Simulation summary

tetragonal Co1 V7 (I4/mmm) was studied in DFT-PBEsol (remark: without LO-TO splitting), where its top zone-centre optical mode equals 314 cm^-1.